{"formula": "monoclinic hafnium dioxide", "sg": "P2_1/c, no. 14", "case": "V_O–In_Hf pair, charge +2, spin 1/2, on the O site with 3 Hf at a mean 2.08 Å, about C1 symmetry, nucleus: In with 6 O at 2.09 to 2.22 Å, part of the defect, 2.2 Å from the atom with the most spin", "xc": "r2SCAN on HSE06 geometries", "remark": "the sign means little, as η is near 1", "quadrupole coupling eQVzz/h of ¹¹⁵In [MHz]": -194}
{"formula": "beta-trisilicon tetranitride", "sg": "P6_3/m, no. 176", "case": "H_i–C_Si pair, overall spin moment 1 μB when the defect charge is 0, 0 μB when it is -1, metastable arrangement when it is 0", "xc": "r2SCAN", "remark": "it has rearranged away from the named sites; one charge is never the lowest (negative U); from an extrapolated curve; such barriers missed their lab check, and real ones can be far lower", "classical capture barrier from the configuration-coordinate curves (hole capture at charge -1) [eV]": 0.09}
{"formula": "bare Cu(111) surface", "case": "reaction Hf(NEtMe)4 → C12H31HfN4* + H* (by C-H scission; Hf(NEtMe)4 = tetrakis(ethylmethylamido)hafnium), in-plane cell area 1.48 nm²", "xc": "rev-vdW-DF2//r2SCAN+rVV10", "remark": "not checked against measurements", "reaction energy (from the separated reactants to the adsorbed products) [eV]": -1.05}
{"formula": "Sn-doped β-Ga2O3 (C2/m, 2.5% of Ga sites substituted, 9.5×10²⁰ cm⁻³)", "case": "r2SCAN cell dimensions of the dopant-free crystal, periodic neutral dopants on 6-coordinate sites with O ligands, spin-orbit effects excluded", "xc": "LAK on r2SCAN geometries", "remark": "not checked against measurements", "Fermi level above the conduction band edge (undoped host with as many electrons in jellium) [eV]": 1.026}
{"formula": "unsupported (11-20) slab of corundum-type α-Al2O3 (space group R-3c) containing 6 cation layers", "case": "4.8 × 4.8 × 13.0 Å cell setting, surface peroxide formed by adding 1 O per face per 36 Å² cell", "xc": "r2SCAN+rVV10", "remark": "not checked against measurements; the k-mesh can miss a band edge", "electron affinity (from the bulk band edge, mean of both faces) [eV]": 1.78}
{"formula": "CuAl2", "sg": "I4/mcm", "case": "randomly placed Al atoms on Cu sites, 11.9 per 100 lattice sites, or 36% of the Cu sites, atoms at rest, averaged over directions", "xc": "LDA + Kubo-Greenwood on PBEsol geometries", "remark": "not checked against measurements; the extrapolation to zero broadening is over 20% unsure", "residual resistivity [μΩ cm]": 9.6, "residual resistivity per defect concentration [μΩ cm per % of sites]": 0.81}
{"formula": "reaction SiHBrI2(g) + e⁻ → SiHI2⁻(g) + Br(g)", "xc": "CCSD(T)//ωB97X-D3(BJ)", "remark": "not checked against measurements", "thermochemical threshold energy at 0 K [eV]": 0.91}
{"formula": "reaction Mo(acac)2* + O* → Mo(acac)* + CH3C(O)2CHC(CH3)O* on Mo(321)", "case": "acac: acetylacetonate", "xc": "r2SCAN+rVV10//rev-vdW-DF2", "remark": "the same calculation in rev-vdW-DF2 missed its lab check; a much lower path may exist; only an estimate, as no saddle converged", "activation barrier from the separately adsorbed reactants [eV]": 2.45}
{"formula": "clean NiSi(010) surface (indexed in Pnma with b as the shortest axis)", "case": "surface Ni atom (bonded to H and 4 Si; 0.1 Å above the adsorbate-free surface's top heavy atom; one of 2 alike) beside reacted SiH(NMe2)3 (split into C6H18N3Si (on Si) and H (on Ni)), at a coverage of 0.89/nm²", "xc": "r2SCAN ΔSCF on r2SCAN+rVV10 geometries", "remark": "its lab check passed, but had no case like this; the thin slab distorts; the surface is metastable, as it has a lower form; other products may be lower", "core-level Ni 2p3/2 binding-energy shift (relative to the substrate's own line) [eV]": -0.64, "initial-state part of the Ni 2p3/2 shift (relative to the substrate's own line) [eV]": -0.63, "final-state (screening) part of the Ni 2p3/2 shift (relative to the substrate's own line) [eV]": -0.01}
{"formula": "polar o-HfO2 with 6.25% of the cations replaced by Ce", "case": "one Hf30Ce2O64 quasi-random supercell as a single-domain (111) film, equibiaxial strain of 0%, Voigt axes set with 1 on the long axis and 3 on the polarization vector counted from the fluorite structure", "xc": "r2SCAN", "remark": "not checked against measurements", "elastic constant C11 [GPa]": 370, "elastic constant C22 [GPa]": 406, "elastic constant C33 [GPa]": 400, "elastic constant C23 [GPa]": 135, "elastic constant C13 [GPa]": 111, "elastic constant C12 [GPa]": 145}
{"formula": "orthorhombic TaRuB (tantalum ruthenium boride)", "sg": "Pmma, no. 51", "case": "relaxed using the r2SCAN functional, b the shortest axis and a the longest", "xc": "r2SCAN + spin-orbit coupling", "ballistic conductance per area (across the (111) plane) [×10¹⁵ S/m²]": 0.771}
{"formula": "hexagonal intermetallic CaGaSn", "sg": "P6_3/mmc, no. 194", "case": "geometry optimized at the r²SCAN level", "xc": "r2SCAN", "ballistic conductance per area (across the (0001) plane) [×10¹⁵ S/m²]": 0.0801, "ballistic conductance per area (across the (10-10) plane) [×10¹⁵ S/m²]": 0.0703, "ballistic conductance per area (across the (11-20) plane) [×10¹⁵ S/m²]": 0.0680, "ballistic conductance per area (across the (10-11) plane) [×10¹⁵ S/m²]": 0.0716}
{"formula": "reaction 3 RhCl(PF3)2(g) + 11 SiH2I2(g) → Rh3Si4(s) + 11/2 SiI4(g) + 6 PF3(g) + 3/2 SiCl2(g) + 11 H2(g)", "xc": "optB88-vdW//rev-vdW-DF2", "remark": "this method missed its lab check, putting depositions too far uphill", "electronic reaction energy [eV]": -5.63, "reaction free energy with each gas at 1 bar (200 °C) [eV]": -11.22, "reaction free energy with each gas at 1 bar (300 °C) [eV]": -12.23, "reaction free energy with each gas at 1 bar (400 °C) [eV]": -13.25}
{"formula": "the gas-phase dissociation Ru(allyl)Cl(CO)3 → RuCl(CO)3 + allyl", "xc": "B2GP-PLYP-D3(BJ)//ωB97X-D3(BJ)", "remark": "not checked against measurements", "bond dissociation energy at 0 K [eV]": 2.90}
{"formula": "one Ca atom on free-standing pristine graphene", "case": "where it lands", "xc": "r2SCAN+rVV10", "Bader charge of Ca [e]": 0.85, "shortest Ca-C distance [Å]": 2.71}
{"formula": "AlN with dual cation substitution by Zn (4.17%) and V (2.08%) in the layered-hexagonal (h-BN-type) phase, layers held planar", "case": "zero pressure, one Al45Zn2VN48 SQS", "xc": "r2SCAN+rVV10", "effective coordination number of Al": 4.6, "mean bond length of Al [Å]": 1.944, "effective coordination number of Zn": 4.7, "mean bond length of Zn [Å]": 2.058, "effective coordination number of V": 4.3, "mean bond length of V [Å]": 1.877}
{"formula": "reaction Ti(N(CH3)2)3(Cp)* → Ti(CH3NCH2)(N(CH3)2)2(Cp)* + H* on Al-terminated γ-TiAl(110)", "xc": "rev-vdW-DF2", "remark": "this method puts whole depositions too far uphill", "reaction energy (each species adsorbed separately) [eV]": -0.20}
{"formula": "bixbyite yttrium(III) oxide", "case": "V_O, charge -1, spin 1/2, about C1 symmetry, nucleus: O with 4 Y at 2.21 to 2.33 Å, 2.33 Å from the atom with the most spin", "xc": "DD-PBE0 on HSE06 geometries", "isotropic ¹⁷O hyperfine coupling a [MHz]": -7.43, "axial ¹⁷O hyperfine coupling b (A∥ = a + 2b) [MHz]": -2.66, "quadrupole coupling eQVzz/h of ¹⁷O [MHz]": -1.02, "net spin on the atom (in its Voronoi cell) [electrons]": 0.055}
{"formula": "interstitial H in non-crystalline InGaZnO4", "case": "avg. over sites", "xc": "r2SCAN", "remark": "a learned potential made the glass; not checked against measurements; some of its traps are shallow in r2SCAN, and may ionise in a larger cell", "energy as a hydroxyl beside two trapped electrons less that as a hydride (charge -1) [eV]": -0.30}
{"formula": "the gas-phase dissociative ionization e⁻ + SiCl(NH2) → Si(NH2)⁺ + Cl + 2 e⁻", "xc": "B2GP-PLYP-D3(BJ)//ωB97X-D3(BJ)", "remark": "not checked against measurements", "thermochemical threshold energy at 0 K [eV]": 11.24}
{"formula": "reaction chain-C6* → 2 CCC* on Al/Sc-terminated Al3Sc(111)", "case": "chain-C6: a chain of bare carbon atoms", "xc": "rev-vdW-DF2", "C-C distance in the transition state (breaking bond) [Å]": 2.06, "magnitude of the transition state's imaginary frequency (rigid slab) [cm-1]": 406, "net Bader charge on the adsorbate in the transition state [e]": -5.04, "zero-point correction to the forward barrier [eV]": -0.07}
{"formula": "WSi2(s) formation via WCl5(g) + 9/2 SiH3N(CH3)2(g) → WSi2(s) + 9/2 HN(CH3)2(g) + 5/2 SiCl2(g) + 9/2 H2(g)", "xc": "ωB97M(2) with measured sublimation enthalpies and rev-vdW-DF2's formation energy of the solid", "remark": "the same calculation in ωB97M-V missed its lab check", "reaction enthalpy at 298 K [eV]": 0.37}
{"formula": "cubic nickel monoaluminide", "sg": "Pm-3m, no. 221", "case": "Cu impurity, chemical potentials bounded by the elemental phases or spontaneous vacancy formation, competing compounds not considered", "xc": "optB86b-vdW on r2SCAN geometries", "remark": "the same calculation in r2SCAN missed its lab check; this route is in doubt", "equilibrium activation energy of diffusion by Ni vacancies, from its most stable site (Ni-rich) [eV]": 4.57, "equilibrium activation energy of diffusion by Ni vacancies, from its most stable site (Al-rich) [eV]": 2.51}
{"formula": "boron at a Σ3 (112)[1-10] symmetrical tilt grain boundary in face-centered cubic iridium", "case": "solute coverage 1.38 atoms/nm²", "xc": "r2SCAN", "remark": "this method missed its lab check", "segregation energy from its most stable site in bulk Ir (negative if bound) (most stable site) [eV]": -1.60}
{"formula": "cubic columbium", "sg": "Im-3m, no. 229", "case": "Ca_Nb at the unstable stacking fault along the 1/2[1-11] slip path on (110)", "xc": "PBEsol on r2SCAN geometries", "remark": "not checked against measurements", "segregation energy (on the site nearest the fault plane, negative if bound) [eV]": -0.551}
{"formula": "F_O defect in a-In-Ga-Zn-O with a cation ratio of In:Ga:Zn = 4:2:3", "case": "first coordination shell of the O site before defect formation: Ga 1.82 Å, Zn 1.97 Å, Zn 2.02 Å, In 2.26 Å", "xc": "HSE06 (relaxed in HSE06)", "remark": "a learned potential made the glass; not checked against measurements; one site in one model", "reaction energy of filling the O vacancy (negative if favourable) (from ½F2, charge 0 when empty and +1 when filled, Fermi level at the conduction band minimum) [eV]": -4.39, "reaction energy of filling the O vacancy (negative if favourable) (from ½F2, charge +2 when empty and +1 when filled, Fermi level at the conduction band minimum) [eV]": -4.05}
{"formula": "cubic gallium monoarsenide", "case": "P_Ga, neutral charge state", "xc": "HSE06", "remark": "from a small supercell, whose images affect the defect strongly; the force constants are rough", "on-site force constant of P (in any direction) [eV/Å²]": 7.7}
{"formula": "gas-phase dissociative electron attachment e⁻ + BMe2(NH2) → BMe2⁻ + NH2", "xc": "ωB97M-V//ωB97X-D3(BJ)", "remark": "not checked against measurements", "thermochemical threshold energy at 0 K [eV]": 5.82}
{"formula": "TiCl4 + SiH3 → TiCl3 + SiH3Cl reaction with all species adsorbed on Si-terminated TiSi2(111) in the C54 structure", "xc": "r2SCAN+rVV10//rev-vdW-DF2", "remark": "the same calculation in rev-vdW-DF2 missed its lab check; further bonds break past the saddle", "activation barrier from the separately adsorbed reactants [eV]": 0.39}
{"formula": "substitutional Cl at a site 0.3 Å below the Ru(10-11) surface", "case": "chlorine relaxes away from the ideal site", "xc": "rev-vdW-DF2", "height of Cl above the clean surface's top atoms [Å]": 1.71, "displacement of Cl from the lattice site [Å]": 2.34, "distance from Cl to the nearest Ru [Å]": 2.38, "Bader charge of Cl [e]": -0.44, "largest displacement of a host atom [Å]": 0.05}
{"formula": "H-covered Si(001)-2×1, strained by +1.5% in its plane", "case": "reaction Si3H8(g) + H* → SiH3* + Si2H6(g) (exchange with a surface group; the molecule's Si atom gives one of its own H atoms to the leaving group, and takes the surface's) at a surface Si atom, in-plane supercell area 2.44 nm²", "xc": "ωB97M-V//r2SCAN+rVV10", "remark": "not checked against measurements; the saddle covers only part of the step", "activation barrier (from the adsorbed state) [eV]": 2.06, "transition-state energy (relative to the separated reactants) [eV]": 1.44, "reverse barrier (from the adsorbed products) [eV]": 2.06, "overall barrier (largest rise from any state to a later one, desorption included) [eV]": 2.06}
{"formula": "aqueous conversion of [NbO(O2)(OH)2(H2O)2]⁻ (distorted pentagonal bipyramidal, singlet, ligand bound by 2 O) to [NbO(O2)(OH)2]⁻ (trigonal bipyramidal, singlet, ligand bound by 2 O)", "case": "balanced by liquid water; ligand, in any protonation state: peroxide", "xc": "ωB97M-V/SMD//B3LYP-D4 with no outer waters", "remark": "not checked against measurements", "standard Gibbs energy change at 25 °C [kJ/mol]": -14.9}